DFT results

With r2SCAN, we obtain for Nb$_3$WC$_4$ (niobium tungsten carbide) in R-3m a B$_0$ of 318 GPa.